When MgAl2 [Fmmm] is calculated with PBE, the electronic density of states near the Fermi level (within about 0.4 eV) is 0.411 states/eV per atom.
We ran r²SCAN+rVV10 on TaNBr [P3m1] (under an applied pressure of 4.5 GPa) and found that its electronic density of states near the Fermi level (within about 0.4 eV) is 0.378 states/eV per atom.
We ran LAK on WMo2N3 [P-3m1] (biaxially strained by +1.6% in the (0001) plane) and found that its electronic density of states near the Fermi level (within about 0.4 eV) is 0.451 states/eV per atom.
We ran r²SCAN+rVV10 on TaMo2CuAl7 [Cm] and found that its electronic density of states near the Fermi level (within about 0.4 eV) is 0.367 states/eV per atom.
We ran r²SCAN on Ti7C3N4 [I4mm] (biaxially strained by +3% in the (001) plane) and found that its electronic density of states near the Fermi level (within about 0.4 eV) is 0.337 states/eV per atom, its total energy per atom referenced to zero strain is 31.06 meV/atom and its average of the two in-plane principal stresses (tension taken as positive) is 16.08 GPa.
When ordered Si0.5Ge2.5Sb4 [Pm] is calculated with LAK (remark: doubtful), the electronic density of states near the Fermi level (within about 0.4 eV) is 0.318 states/eV per atom.
We ran r²SCAN on LuScNi4O8 [C2/m] and found that its electronic density of states near the Fermi level (within about 0.4 eV) is 0.324 states/eV per atom.
We ran r²SCAN on Ni9Al2Ge [P-3m1] (remark: doubtful) and found that its electronic density of states near the Fermi level (within about 0.4 eV) is 0.625 states/eV per atom and its spin polarisation of the electronic states near the Fermi level is -44.86 %.
When WVO4 [P2/m] is calculated with r²SCAN, the electronic density of states near the Fermi level (within about 0.4 eV) is 0.350 states/eV per atom and the maximum local spin moment is 1.745 μ_B.
When RhPtPb4 [Cmme] (ε_[100] = +1%, uniaxial) is calculated with PBE (remark: doubtful), the electronic density of states near the Fermi level (within about 0.4 eV) is 0.526 states/eV per atom.
When ordered FeSn0.25Ge1.75 [Amm2] is calculated with LDA, the electronic density of states near the Fermi level (within about 0.4 eV) is 0.550 states/eV per atom, the spin polarisation of the electronic states near the Fermi level is -28.22 % and the maximum local spin moment is 1.459 μ_B.
We ran PBE on Hf2TiNbN4 [Cmmm] and found that its electronic density of states near the Fermi level (within about 0.4 eV) is 0.412 states/eV per atom and its total energy with respect to the P2/m-ordered phase is 5.229 meV/atom.
When RuIr3O8 [R-3] is calculated with LDA (remark: doubtful), the electronic density of states near the Fermi level (within about 0.4 eV) is 0.603 states/eV per atom.
When Zr10Sn7 [P-31m] is calculated with PBE, the electronic density of states near the Fermi level (within about 0.4 eV) is 0.656 states/eV per atom.
We ran r²SCAN on Ta2NbV3N6 [P-6] (biaxially strained by +1% in the (0001) plane) (remark: doubtful: the average over energy may be far from the value at the Fermi level itself, and can even change the other way) and found that its electronic density of states near the Fermi level (within about 0.4 eV) is 0.217 states/eV per atom.
When ScRh6C2S2 [Pm] is calculated with TPSS, the electronic density of states near the Fermi level (within about 0.4 eV) is 0.564 states/eV per atom.
When W2MoReS8 [P-6m2] (sheared by +3% between the [1-100] and [0001] axes) is calculated with PBE+D3(BJ), the electronic density of states near the Fermi level (within about 0.4 eV) is 0.256 states/eV per atom, the spin polarisation of the electronic states near the Fermi level is 13.17 %, the maximum local spin moment is 0.237 μ_B, the total energy per atom referenced to zero strain is 1.074 meV/atom and the σ_shear is 0.643 GPa.
When Mn3SnP [R-3m] is calculated with r²SCAN, the electronic density of states near the Fermi level (within about 0.4 eV) is 0.451 states/eV per atom and the maximum local spin moment is 3.130 μ_B.
We ran PBE on NbWMo2Ge8 [Pmmm] and found that its electronic density of states near the Fermi level (within about 0.4 eV) is 0.313 states/eV per atom.
When Hf4Ni3P8 [P-4m2] is calculated with PBE, the electronic density of states near the Fermi level (within about 0.4 eV) is 0.383 states/eV per atom.
We ran PBE on CoPtPdMn [Pmmm] (-2.4% strain along the [010] axis, no transverse cell relaxation) and found that its electronic density of states near the Fermi level (within about 0.4 eV) is 1.016 states/eV per atom, its maximum local spin moment is 3.476 μ_B, its total energy per atom referenced to zero strain is 6.329 meV/atom and its uniaxial stress σ (positive in tension) is -6.201 GPa.
We ran rVV10 on VW2MoS8 [P-6m2] and found that its electronic density of states near the Fermi level (within about 0.4 eV) is 0.154 states/eV per atom, its spin polarisation of the electronic states near the Fermi level is -24.42 % and its maximum local spin moment is 0.748 μ_B.
When Ni4SeTe3 [P-3m1] (P-3m1 order with 25% unlike pairs) is calculated with PBE (remark: doubtful: the average over energy may be far from the value at the Fermi level itself, and can even change the other way), the electronic density of states near the Fermi level (within about 0.4 eV) is 0.691 states/eV per atom.
We ran PBE on Co3NiFe8 [Pm-3m] and found that its electronic density of states near the Fermi level (within about 0.4 eV) is 0.791 states/eV per atom, its spin polarisation of the electronic states near the Fermi level is -62.09 % and its maximum local spin moment is 2.790 μ_B.
We ran PBEsol on FeZn5Te6 [P3m1] and found that its electronic density of states near the Fermi level (within about 0.4 eV) is 0.325 states/eV per atom, its spin polarisation of the electronic states near the Fermi level is -76.33 % and its maximum local spin moment is 3.059 μ_B.
When Ru6MoSi6 [P6/mmm] (on the lattice of Co6MoSi6) is calculated with r²SCAN+rVV10 (remark: doubtful: the average over energy may be far from the value at the Fermi level itself, and can even change the other way), the electronic density of states near the Fermi level (within about 0.4 eV) is 0.594 states/eV per atom.
When NbPBr [P-6m2] (biaxially strained by -1.5% in the (0001) plane) is calculated with PBE+D3(BJ), the electronic density of states near the Fermi level (within about 0.4 eV) is 0.643 states/eV per atom, the total energy per atom referenced to zero strain is 4.977 meV/atom and the average of the two in-plane principal stresses (tension taken as positive) is -2.673 GPa.
We ran r²SCAN on TiTa2V5C4 [P3m1] and found that its electronic density of states near the Fermi level (within about 0.4 eV) is 0.538 states/eV per atom.
We ran LDA on Pt4Na7Sb [R3m] (fixed Pt4Bi7Sb cell) and found that its electronic density of states near the Fermi level (within about 0.4 eV) is 0.317 states/eV per atom.
We ran LDA on Co5SbO12 [C2/m] and found that its electronic density of states near the Fermi level (within about 0.4 eV) is 0.704 states/eV per atom, its spin polarisation of the electronic states near the Fermi level is -48.29 % and its maximum local spin moment is 0.509 μ_B.
We ran PBE on HfV3Si8 [Amm2] (+1.5% strain along the [001] axis, no transverse cell relaxation) and found that its electronic density of states near the Fermi level (within about 0.4 eV) is 0.543 states/eV per atom.
When TaW2Mo2C5 [P3m1] (sheared by +3% between the [0001] and [1-100] axes) is calculated with PBEsol, the electronic density of states near the Fermi level (within about 0.4 eV) is 0.291 states/eV per atom, the total energy per atom referenced to zero strain is 7.369 meV/atom and the σ_shear is 7.481 GPa.